Q: What does PBEsol ΔSCF on r2SCAN+rVV10 geometries give for an Al atom (bonded to 3 C, and to Si and 2 Ti of the surface) of intact adsorbed AlMe3 on clean C54-TiSi2(001) slab (surface coverage 0.64 nm⁻²) (remark: its lab check passed, but had no case like this; the thin slab distorts; the surface is metastable, as it has a lower form; its calibration, in a metal, may not carry over; a bond of the surface opens)?
A: The core-level Al 2p3/2 binding energy (from the Fermi level, calibrated to one measured line) is 73.43 eV.

Task: estimate the HSE06 (partly with r2SCAN force constants) + T-matrix and Boltzmann transport result for In-site Hf in bixbyite indium sesquioxide in Ia-3, #206 (indium site of C2 point symmetry, charge q = +1, scattering from mobile carriers omitted, [defect] = 1 × 10²⁶ m⁻³) (remark: the same calculation in r2SCAN missed its lab check on dopants that give free carriers).
Answer: mean phonon-defect scattering rate from the mass change alone (0.5 THz) 0.0046 ns⁻¹, mean phonon-defect scattering rate from the mass change alone (1 THz) 0.080 ns⁻¹, mean phonon-defect scattering rate from the mass change alone (1.5 THz) 0.49 ns⁻¹, mean phonon-defect scattering rate from the mass change alone (2 THz) 2.2 ns⁻¹, mean phonon-defect scattering rate from the mass change alone (3 THz) 18 ns⁻¹ and mean phonon-defect scattering rate from the mass change alone (4 THz) 22 ns⁻¹

Task: estimate the HSE result for the vacancy–O complex (V_Si–O_N) in sinoite (disilicon dinitride oxide) (charge -2, spin 1/2, about C1 symmetry, nucleus: Si with 1 O at 1.63 Å and 3 N at 1.66 to 1.73 Å, 1.66 Å from the atom with the most spin).
Answer: net spin on the atom (in its Voronoi cell) 0.008 electrons, net s spin on the atom (in its PAW sphere) -0.003 electrons, net p spin on the atom (in its PAW sphere) -0.004 electrons and net d spin on the atom (in its PAW sphere) 0.009 electrons

Q: What does harmonic transition-state theory on optB88-vdW//rev-vdW-DF2 give for the surface reaction Al(CH3)3(ads) + MoO2F2(ads) → Al(CH3)3F(ads) + MoO2F(ads) on Mo(110) (remark: the same calculation in rev-vdW-DF2 missed its lab check on barriers; only an estimate, as no saddle converged; further bonds break past the saddle)?
A: The log10 of the forward rate constant in s⁻¹ (200 °C, per site at unit coverages) is 8.7, the log10 of the forward rate constant in s⁻¹ (300 °C, per site at unit coverages) is 9.5, the log10 of the forward rate constant in s⁻¹ (400 °C, per site at unit coverages) is 10.1 and the log10 of the backward rate constant in s⁻¹ (300 °C, per site at unit coverages) is 7.1.

Task: estimate the r2SCAN-D4//ωB97X-D3(BJ) result for gaseous SiBr2I2 (name: dibromodiiodosilane) (remark: this method's mean absolute error is over its lab check's limit).
Answer: vertical ionization energy 9.16 eV

Q: What does B3LYP-D4/C-PCM with 12 explicit outer waters give for In(H2PO2)(H2O)5²⁺ (aq) (octahedral, singlet, ligand bound by 1 O; ligand, in any protonation state: hypophosphite)?
A: The mean bond length from In to the ligand's O is 2.144 Å, the mean bond length from In to water is 2.204 Å, the number of hydrogen bonds donated to the outer waters is 9 and the number of hydrogen bonds accepted from the outer waters is 4.

Task: estimate the transition-state theory on HSE06-D3(BJ)//r2SCAN+rVV10 result for MoOCl4 adsorbed on a full inhibitor layer of aniline (bound by aniline + OH* → C6H6N* + H2O; 4.5 per nm²), less one molecule per cell, on amorphous Al2O3 with 7.2 OH/nm² (cell footprint 1.11 nm², gas pressure set to 10 Pa) (remark: not checked against measurements; one patch of a glass that a learned potential made; the slab has a lower form; with estimated vibrations).
Answer: log10 of the equilibrium fractional coverage by the intact molecule, ignoring reactions (400 °C) -3.0

Task: estimate the ωB97M-V/C-PCM//B3LYP-D4 result for the aqueous SiF3-OSi(OH)F2 + H3PO4 reaction (Si–O cleavage, SiO2 cluster model) (3 additional explicit H₂O, etchant at 1 mol L⁻¹, alternative pathway (associative) rather than the lowest found) (remark: this method missed its lab check; the vibrations don't confirm a saddle).
Answer: Gibbs energy barrier at 25 °C (largest rise from the reactants or any minimum reached first) 65.0 kJ/mol

Task: estimate the DD-r2SCAN result for a substitutional N impurity in diamond cubic silicon (most stable configuration of each charge state).
Answer: lowest principal value of the elastic dipole (positive if it expands the crystal) (charge 0) -17.2 eV, middle principal value of the elastic dipole (positive if it expands the crystal) (charge 0) -17.2 eV and highest principal value of the elastic dipole (positive if it expands the crystal) (charge 0) -0.1 eV

Task: estimate the ωB97M-V//ωB97X-D3(BJ) result for the dissociation of SnH(SiH3)⁻ into Sn(SiH3)⁻ and H in the gas phase (remark: not checked against measurements).
Answer: dissociation energy at 0 K 2.62 eV

Task: estimate the RPBE//r2SCAN+rVV10 result for the ligand transfer Cl* + HCOOH → HCOO* + HCl, which hands HCOO to a top Co atom (originally bonded to 5 Cl) on CoCl2(10-14) (1.49 nm² cell) (remark: not checked against measurements).
Answer: adsorption energy before reaction (negative if bound) -0.23 eV, reaction energy (from the separated reactants to the separated products) 0.47 eV, reaction energy (from the separated reactants to the adsorbed products, before desorption) 0.81 eV, desorption energy of the gaseous product -0.34 eV and reaction energy (from the separated reactants to the separated products, in the surface's lowest form found) 0.54 eV

Q: What does r²SCAN give for polar orthorhombic (Pca21) HfO2 (clamped to the polar phase's (011) plane at +3% biaxial strain, in its own lowest orientation) (remark: not checked against measurements)?
A: The energy relative to the polar Pca21 film is 0.0 meV per formula unit.

Task: estimate the r²SCAN result for an O atom (bonded to 4 In at 2.06 to 2.20 Å) in a-InGaO (In:Ga = 3:1) (defect-free quenched configuration #1) (remark: such values missed their lab check; a learned potential made the glass; the sign means little, as η is near 1).
Answer: quadrupole coupling C_Q of ¹⁷O -1.27 MHz and field-gradient asymmetry η 0.93

Task: estimate the PW6B95-D3(BJ)//ωB97X-D3(BJ) result for the MoOCl4···Si(CH3)(OSiH3)3 reactant complex on the gas-phase pathway to MoO(CH3)Cl3 + SiCl(OSiH3)3 (singlet; second reactant: a molecular model of a methyl; surface modeled: a low-k organosilicate) (remark: not checked against measurements).
Answer: enthalpy at 298 K relative to the separated reactants -46.2 kJ/mol

Task: estimate the HSE06 on r2SCAN geometries result for an O atom (bonded to 1 In, 1 Ga and 1 Zn at 1.82 to 2.11 Å) in a-InGaZnO4 at a low density of 5.53 g/cm³ (defect-free quenched configuration #8) (remark: such values missed their lab check; a learned potential made the glass).
Answer: quadrupole coupling C_Q of ¹⁷O 5.93 MHz

Task: estimate the r²SCAN result for Cu diffusion via vacancies in hexagonal niobium diboride in P6/mmm, #191 (substitutional on the Nb site, paired with V_Nb).
Answer: Bader charge of Cu (at the transition state) 0.25 e, magnetic moment of Cu (at the transition state) 0.03 μB, relaxation volume (at the transition state) 0.7 Å³, shortest Cu-B distance (at the transition state) 2.10 Å and shortest Cu-Nb distance (at the transition state) 2.61 Å